{"formula": "calcite CaCO3", "sg": "R-3c", "xc": "r²SCAN+SOC", "magnitude of the valence-band spin splitting [meV]": 0.00, "spin-splitting parameter α of the valence band [eV Å]": 0.00, "spin-orbit-induced spin splitting in the conduction band [meV]": 0.00, "spin-splitting parameter α of the conduction band [eV Å]": 0.00}
{"formula": "NaGa(SeO4)2", "sg": "C2/m", "xc": "r2SCAN meta-GGA", "calculated lowest direct bandgap [eV]": 3.71}
{"formula": "RuRhAlSi", "sg": "F-43m", "xc": "r2SCAN meta-GGA", "ε2^inter(0.5 eV)": 18, "ε2^inter(0.75 eV)": 20, "ε2^inter(1 eV)": 23, "ε2^inter(1.25 eV)": 22, "ε2^inter(1.5 eV)": 19, "ε2^inter(2 eV)": 14}
{"formula": "rhombohedral Y2Ni7", "xc": "r2SCAN meta-GGA", "Y 4d contribution to N(EF) in states per eV per Y atom": 0.38, "Ni 3d contribution to N(EF) in states per eV per Ni atom": 0.73}
{"formula": "K4CdPu3O12", "sg": "Im-3m", "xc": "r2SCAN meta-GGA", "average volume per atom [Å^3/atom]": 15.2}
{"formula": "KBiGeS4", "sg": "P21/c", "xc": "r²SCAN+rVV10", "E_form [eV/atom]": -0.76}
{"formula": "Ba6Bi2AsP", "sg": "P21/c", "xc": "r²SCAN+rVV10", "calculated lowest direct bandgap [eV]": 0.95, "calculated E_gap with SO coupling [eV]": 0.86}
{"formula": "Na5MnO4", "sg": "Pmn21", "xc": "r²SCAN+U", "AFM–PM transition temperature TN [K]": 7.5, "magnetic transition temperature (MFA) [K]": 10, "asymptotic Curie temperature [K]": 0.39, "spin-wave bandwidth [meV]": 2.3, "maximum magnon velocity [km s⁻¹]": 0.46}
{"formula": "C8H10Cl2O4Pb2", "sg": "P21/c", "xc": "r²SCAN+rVV10", "B/G ratio": 1.92, "longitudinal sound velocity vL [km s⁻¹]": 3.35, "speed of sound (transverse waves) [km s⁻¹]": 1.86, "average speed of sound [km s⁻¹]": 2.07, "θD [K]": 278, "κ_min [W m⁻¹ K⁻¹]": 0.80}
{"formula": "CaLa2Rh9", "sg": "R-3m", "xc": "r2SCAN meta-GGA", "Ca 3d contribution to N(EF) in states per eV per Ca atom": 0.21, "La 5d contribution to N(EF) in states per eV per La atom": 0.23, "La 4f contribution to N(EF) in states per eV per La atom": 0.044, "Rh 4d contribution to N(EF) in states per eV per Rh atom": 1.15}
{"formula": "K3Ag2ZnF9", "sg": "C2/m", "xc": "r2SCAN meta-GGA", "average volume per atom [Å^3/atom]": 15.1}
{"formula": "CsLaTeS", "sg": "R3m", "xc": "r²SCAN+rVV10", "electron effective mass for density of states calculations [m0]": 1.5, "300 K effective density of conduction-band states NC [cm⁻³]": 4.4e+19, "ΔE to next CB [eV]": 1.12, "effective mass of holes [m0]": 1.1, "density of states effective mass of holes [m0]": 2.1, "NV (300 K) [cm⁻³]": 7.6e+19}
{"formula": "KCe2Se4", "sg": "Imma", "xc": "r²SCAN+rVV10", "magnetisation μ0M [T]": 0.050, "electron spin polarisation at εF [%]": 100}
{"formula": "Ca2PdZn3", "sg": "R-3m", "xc": "r2SCAN meta-GGA", "ε2^inter(3 eV)": 4.8, "ε2^inter(5 eV)": 5.1}
{"formula": "C7H5ClN4O", "sg": "P21/c", "xc": "HSE06 hybrid DFT", "calculated bandgap energy [eV]": 4.63}
{"formula": "Y2NiZn3", "sg": "Pmm2", "xc": "r2SCAN meta-GGA", "elastic tensor component C11 [GPa]": 81.5, "elastic tensor component C12 [GPa]": 64.2, "elastic tensor component C13 [GPa]": 57.7, "elastic tensor component C22 [GPa]": 129, "elastic tensor component C23 [GPa]": 75.9, "elastic tensor component C33 [GPa]": 131}